Task: estimate the r2SCAN meta-GGA result for the N1 Ti1 V2(101) surface (P4/nmm, tetragonal) (outermost layer TiV, subsurface N).
Answer: surface energy 2.77 J/m2

Task: estimate the r2SCAN meta-GGA result for the As1 Cu3 Se4(102) surface (I-42m, tetragonal) (outermost layer As1 Cu3 Se4, subsurface As1 Cu3 Se4).
Answer: surface energy 0.29 J/m2

Q: What does r2SCAN meta-GGA give for the Ir4 La5 Sn10(110) surface (P4/mbm, tetragonal) (outermost layer half a layer of La, subsurface 2 Sn)?
A: The surface energy is 1.07 J/m2.

Task: estimate the r2SCAN meta-GGA result for the Fe1 Ga2 Se4(001) surface (P-42m, tetragonal) (outermost layer half a layer of Fe, subsurface 2 Se).
Answer: surface energy 0.38 J/m2

Task: estimate the r2SCAN meta-GGA result for the Cu4 Si4 Zr3(100) surface (Immm, orthorhombic) (outermost layer Cu4 Si4 Zr3, subsurface Cu4 Si4 Zr3).
Answer: surface energy 2.00 J/m2

Q: What does r2SCAN meta-GGA give for the Hf2 Te1(100) surface (C2/m, monoclinic) (outermost layer Hf2 Te1, subsurface Te)?
A: The surface energy is 0.87 J/m2.

Q: What does r2SCAN+rVV10 give for the (0001) facet of stage-2 lithiated graphite (LiC12) (outermost layer 6 C, subsurface Li)?
A: The surface energy is 0.24 J/m2.

Task: estimate the r2SCAN+rVV10 result for the Hg2 Se3 Zn1(010) surface (Cc, monoclinic) (outermost layer Se, subsurface HgZnSe).
Answer: surface energy 0.40 J/m2

Task: estimate the r2SCAN+U+rVV10 result for the dittmarite-type NH4CoPO4·H2O(010) surface (outermost layer 2 H, subsurface N, 2 H and O).
Answer: surface energy 0.45 J/m2

Q: What does r2SCAN meta-GGA give for the Au1 S5 Y6(001) surface (C2/m, monoclinic) (outermost layer half a layer of AuS2, subsurface 3 Y)?
A: The surface energy is 1.36 J/m2.

Task: estimate the r2SCAN+rVV10 result for the F10 Nb1 Sb1(01-4) surface (P-1, triclinic) (outermost layer 4 F (out of 7 F), subsurface 3 F (out of 7 F) and Nb2Sb2F6).
Answer: surface energy 0.15 J/m2

Task: estimate the r2SCAN meta-GGA result for the As1 Co1 Nb1(100) surface (Pnma, orthorhombic) (outermost layer Nb, subsurface Co).
Answer: surface energy 1.89 J/m2

Task: estimate the r2SCAN meta-GGA result for the (100) surface of Mn2GeS4 (Pnma) (ending in Mn over 2 S).
Answer: surface energy 0.34 J/m2

Q: What does r2SCAN meta-GGA give for the (2-1-12) surface of LaTiSbO6 (P312) (ending in O over 2 O)?
A: The surface energy is 1.07 J/m2.

Task: estimate the r2SCAN meta-GGA result for the Al2 Ge2 La1(10-11) surface (P-3m1, trigonal) (outermost layer Al, subsurface Ge).
Answer: surface energy 0.73 J/m2

Task: estimate the r2SCAN+rVV10 result for the antifluorite Rb2O(110) surface (outermost layer Rb2O, subsurface Rb2O).
Answer: surface energy 0.39 J/m2